Computed values

amorphous phase of InGaZnO4 (3 K/ps quench), O atom (bonded to 2 In and 1 Zn; 3.36 Å from the defect) at an O vacancy (charge +2; the missing O was bonded to 1 In and 2 Ga; nearest metals Ga at 2.4 Å, Zn at 2.7 Å, Ga at 2.7 Å, In at 2.8 Å and Zn at 2.8 Å) by HSE06 on r2SCAN geometries (remark: such values missed their lab check; a learned potential made the glass) → C_Q(¹⁷O) 5.21 MHz